First-principles data

When Ta2WIr (P4/mmm) is calculated with r2SCAN, the cell volume per atom is 16.4 Å3/atom.
When Y2CoB6 (yttrium cobalt boride) (Pbam) is calculated with r2SCAN, the bare plasma frequency ω_pl is 2.11 eV, the rms electron group velocity at E_F is 2.92 ×10⁵ m/s, the ρ_0λ product is 35.1 ×10⁻¹⁶ Ω m², the ħω_p,min is 0.81 eV, the Drude plasma energy (maximum over directions) is 3.13 eV and the ρλ along the most favorable axis is 17.2 ×10⁻¹⁶ Ω m².
We ran r2SCAN+U shifted to the HSE06 gap on Ce4FeO10 (P2/c) and found that its computed absorption threshold measured from the band-gap energy is 0.10 eV, its direct absorption edge (α = 10 μm⁻¹) is 3.24 eV, its coefficient of direct absorption for 589 nm light is 0.00 per μm and its ideal solar cell efficiency η (thickness L = 0.5 μm, direct absorption) is 16.8 %.
When C6H10Ag2I2N2S2 (P-1) is calculated with r2SCAN+rVV10, the m_e* is 3.90 m₀.